Formula & Symmetry & Case & Method & Remark & Result \\
\hline
bare (101̄0) face of GaN & - & Si atom (bonded to 3 Cl and Si, and to N of the surface) of intact adsorbed Si2Cl6, coverage = 1.01/nm2 & PBEsol ΔSCF on r²SCAN+rVV10 geometries & not checked against measurements; partly dissociated, with a bond stretched by over 18%; at best metastable, as a reacted form is lower & ΔBE(Si 2p3/2) vs. Si bonded to 3 Cl and Si in Si₂Cl₆(g) -1.43 eV \\
Ti₂AlC & P6₃/mmc, No. 194 & iron hopping between interstitial positions & RPBE on r²SCAN geometries & - & local magnetic moment on Fe in the most stable configuration 1.72 μB \\
amorphous mixed oxide of indium, gallium and zinc in the atomic proportions 2:1:2 & - & O atom (bonded to 2 Ga and 2 Zn; 3.31 Å from the defect) at an O vacancy holding two H (charge +2; as one H on metal and a hydroxyl; the missing O was bonded to 2 In and 1 Zn; nearest metals In at 1.8 Å, Zn at 2.5 Å, Zn at 2.7 Å, In at 2.8 Å and Zn at 3.2 Å) & r2SCAN & such values missed their lab check; a learned potential made the glass; the structure isn't a minimum in HSE06; includes a lasting rearrangement of the glass & ¹⁷O quadrupolar coupling constant C_Q 1.81 MHz; ηQ 0.31 \\
hexagonal La2O3 & P-3m1 & Zn on La's site, charge +1, spin 1, about Cs symmetry, nucleus: La with 7 O at 2.34 to 2.80 Å, 2.76 Å from the atom with the most spin, mean of 2 alike & HSE06 & a lower, rearranged state exists; the isotropic part lacks core polarization & smallest-magnitude principal value of the ¹³⁹La hyperfine tensor -6.27 MHz; ¹³⁹La A-tensor principal component (intermediate in magnitude) -7.51 MHz; ¹³⁹La A-tensor principal component (largest in magnitude) -8.62 MHz \\
ferroelectric orthorhombic HfO₂ & - & V_Hf–Hᵢ pair, charge -1, C1 symmetry, atom: the defect's H, with 1 O as neighbours & r2SCAN & - & largest eigenvalue of the on-site force-constant matrix (all other atoms held fixed) 43.1 eV/Å²; second-largest eigenvalue of the single-atom Hessian (all other atoms frozen) 3.74 eV/Å²; on-site force constant along the softest direction (all other atoms fixed) 1.08 eV/Å²; ΔZPE (H − D, harmonic approximation) 87 meV \\
amorphous Al2O3 on amorphous In3GaZn2O8 & - & Al atom (bonded to 5 O at 1.74 to 2.06 Å; 3.5 Å from the defect's centre; 2.1 Å into the amorphous Al2O3 from the interface) at an O vacancy with added S (charge +4; 1.3 Å into the amorphous In3GaZn2O8 from the interface) in a stack & HSE06 & one small model of the interface; includes a wider rearrangement of the stack; atoms move off their sites; the passivant doesn't stay bonded at the defect & IAO-derived net atomic charge q(Al) in the ground state 1.35 e \\
monoclinic ZrO₂ & - & C_O–Ge_Zr pair, charge +4, at a 3-fold site of O, C1 symmetry, local vibrational mode: the highest of 3, mainly a stretch of O-C & r2SCAN & its lab check passed, but had no case like this & ¹²C→¹³C isotope shift of the harmonic frequency for the defect's C atom -38.4 cm⁻¹; Δω_harm (¹⁶O → ¹⁸O at an O site 1.26 Å from the defect C) -28.8 cm⁻¹ \\
amorphous mixed oxide of indium, gallium and zinc in the atomic proportions 1:3:6 & - & O atom (bonded to 1 Ga and 3 Zn; 2.65 Å from the defect) at an O vacancy holding one H (charge -1; as H on metal; the missing O was bonded to 2 Ga and 1 Zn; nearest metals Ga at 1.7 Å, Zn at 1.9 Å, Ga at 2.5 Å, Zn at 3.2 Å and Ga at 3.3 Å) & HSE06 on r²SCAN geometries & such values missed their lab check; a learned potential made the glass; it may ionize in a larger cell; metals trap two of the electrons, and in HSE06 such forms are almost never as stable as charge +1 & ¹⁷O quadrupolar coupling constant C_Q 3.38 MHz \\
antipolar orthorhombic Pbca HfO₂ with cation fractions of 3.12% strontium and 3.12% tungsten & - & zero stress, one Hf₃₀SrWO₆₄ special quasirandom structure (SQS) & LDA & not checked against measurements & total energy difference with respect to the polar Pca2_1 polymorph -21.0 meV per formula unit \\
SiIOC(CH₃)(CHC(CH₃)(O))(ads) → acac(ads) + SiI(ads) on NiSi(010) with Ni/Si termination (axes b < a < c) & - & acac: acetylacetonate & r²SCAN+rVV10//rev-vdW-DF2 & the same calculation in rev-vdW-DF2 missed its lab check & activation energy (Ea) relative to the adsorbed reactant state 0.05 eV \\
clean (110) surface of molybdenum & - & band of the antisymmetric deformation of CH3 bonded to three Mo (the higher in wavenumber of 2 such; one mode per cell) at the reacting site after the step NMe2* → NMe* + CH3* (earlier: NMe2 is adsorbed alone), A_cell = 1.1 nm² & rev-vdW-DF2 & such values missed their lab check in r2SCAN+rVV10; the product may have lower forms & harmonic vibrational frequency 1292 cm⁻¹ \\
Bi interstitial in a-Ru₇₀Ta₃₀ & - & geometry-optimized from the largest cavities, site average & PBEsol on r²SCAN geometries & not checked against measurements; a learned potential made the glass & E_sol vs. bulk Bi 1.58 eV; insertion energy at the transition state of the easiest hop, with respect to bulk Bi 3.28 eV \\
V_O near the HfO₂/Ge(001) interface & - & 0.4 Å into amorphous HfO₂ from interface 1, the upper Ge(001) face against HfO₂ & TASK & one site in one model; one charge is only metastable; includes a wider rearrangement of the stack; the carrier is trapped on other atoms nearby; the same calculation in HSE06 missed its lab check & (+1/0) charge transition level above the Ge VBM -0.56 eV \\
a-In-Zn-O (cation ratio In:Zn = 2:1) & - & O atom (bonded to 3 In; 3.58 Å from the defect) at an O vacancy (charge +2; the missing O was bonded to 3 In and 1 Zn; nearest metals In at 2.0 Å, Zn at 2.4 Å, In at 2.5 Å, In at 2.6 Å and Zn at 3.2 Å) & r2SCAN & such values missed their lab check; a learned potential made the glass & ¹⁷O quadrupolar coupling constant C_Q 5.57 MHz; ηQ 0.30 \\
antipolar orthorhombic Pbca HfO₂ with cation fractions of 9.38% yttrium and 9.38% phosphorus & - & zero stress, one Hf₂₆Y₃P₃O₆₄ special quasirandom structure (SQS) & HSE06 on r²SCAN+rVV10 geometries & not checked against measurements & energy difference from the monoclinic phase, E − E_monoclinic 78.0 meV per formula unit \\
a single Zr adatom at an A step (with a square microfacet) of Al(111) & - & - & transition-state theory on RPBE with r²SCAN+rVV10's prefactor & the same calculation in r2SCAN+rVV10 missed its lab check on barriers; the adatom is metastable, as it's lower once it enters or rearranges the surface; only a scale, as the barrier is under 3 kT & intralayer hop rate per path on the terrace, 100 °C 1.2e+11 s⁻¹; intralayer hop rate per path on the terrace, 250 °C 2.7e+11 s⁻¹; intralayer hop rate per path on the terrace, 400 °C 4.2e+11 s⁻¹ \\
gaseous Pd(OH)(dmap) & - & name: (1-dimethylamino-2-propoxo)(hydroxo)palladium & r²SCAN-D4//ωB97X-D3(BJ) & not checked against measurements; the ion is at best metastable & ionization energy (adiabatic) 6.99 eV \\
MgZnO₂ (Pmc21) with 6.25% of the O sites occupied by F (2.6×10²¹ cm⁻³) & - & ordered alloy, periodic array of neutral dopants, site beside 2 Mg and 2 Zn, at the undoped r2SCAN lattice, site symmetry m, no spin-orbit coupling & LAK on r²SCAN geometries & not checked against measurements; another form is close in energy, and other methods may prefer it & ratio of free-electron concentration to dopant concentration 1 \\
rutile SnO2 & P42/mnm & Ga on Sn's site next to N on O's site, charge +4, C1 symmetry, local vibrational mode: the highest of 4 found about its light atoms & r2SCAN & its lab check passed, but had no case like this & harmonic ¹⁴N → ¹⁵N isotope shift for the defect N atom -21.6 cm⁻¹; Δω_harm (¹⁶O → ¹⁸O at an O site 1.26 Å from the defect N) -21.8 cm⁻¹ \\
Rh & Fm3̄m, No. 225 & Si solute atom at the (111) surface, (332) vicinal, no reconstruction, step B (close-packed, triangular microfacet), 12.3 Å terraces, 1 Si/8.0 Å of step & r²SCAN+rVV10 on rescaled PBEsol geometries & this method missed its lab check; run without spin, though the metal is nearly magnetic & step-edge binding energy Eb (most favourable terrace site to most favourable step site, positive for attraction to the step) 0.42 eV; step energy change Δβ per unit length (Si moved from terrace to step) -53 meV/Å; log10 of the step-to-terrace site occupancy ratio (most stable site of each, dilute Boltzmann estimate at 25 °C) 7.2; log10 of the step-to-terrace site occupancy ratio (most stable site of each, dilute Boltzmann estimate at 200 °C) 4.5; log10 of the step-to-terrace site occupancy ratio (most stable site of each, dilute Boltzmann estimate at 400 °C) 3.2 \\
Os₂Al₃ & I4/mmm, No. 139 & free-standing (110) slab, 1.32 nm thick,, 6-layer slab at 300 K, current in the [11̄0] direction, from site projections within atomic spheres & r2SCAN & - & fraction of the ballistic conductance carried by layer 1 from the top (Al/Os) 27.7 %; fraction of the ballistic conductance carried by layer 2 from the top (Al/Os) 12.2 %; fraction of the ballistic conductance carried by layer 3 from the top (Al/Os) 10.1 % \\
reaction C2H2* → 2 CH* on Al-terminated θ-CuAl2(001) precovered with 5.5 N per nm² & - & lateral cell area: 1.46 nm² & rev-vdW-DF2 & this method missed its lab check on clean surfaces' barriers; the barrier may be too high, as the path starts above the reactants' lowest state; the surface itself rearranges; the layer rearranges into a higher form than its reference, and a lower one may exist & transition-state energy relative to that on the clean surface, both referenced to the gas phase -0.15 eV \\
clean (100) surface of copper & - & C atom (in C5H5; bonded to H and 2 C, and to 2 Cu of the surface) of reacted MgCp2 (split into C5H5Mg (on Cu) and C5H5 (on Cu)), coverage = 0.99/nm2 & PBEsol ΔSCF on r²SCAN+rVV10 geometries & not checked against measurements; other products may be lower & core-level C 1s binding-energy shift (relative to C bonded to H, 2 C and Mg in gaseous MgCp2, after adding the adsorbate-free surface's work function) -1.06 eV \\
the aqueous cleavage of the Zr-N bond of ZrF3-NHZr(OH)3 (a cluster model of the oxidised surface of a nitride of Zr) by H2O2 (keeping its O-O bond) & - & 3 further explicit waters, etchant at 1 mol/L, a path on which the metal first binds the new group & ωB97M-V/SMD//B3LYP-D4 & this method missed its lab check; includes the metal's uptake of water; the metal may hold too few waters; forms with a further bridge, which can be much lower, were left out & relative free energy of the product complex (PC) at 25 °C, with the sum of the isolated reactants set to zero -239.2 kJ/mol \\